Simulation summary

ωB97X-D3(BJ) run on gaseous BMe2(OAc)⁻, doublet, anion of: (acetato)dimethylborane (remark: the ion is at best metastable) finished: Hirshfeld atomic charge of B = 0.11 e, sum of Hirshfeld atomic charges within each CH3 ligand = -0.21 e, Hirshfeld charge on the acetato ligand = -0.69 e, Hirshfeld spin density on B = 0.02, spin population (Hirshfeld) of each Me ligand = 0.02, Hirshfeld spin population on the acetato ligand = 0.95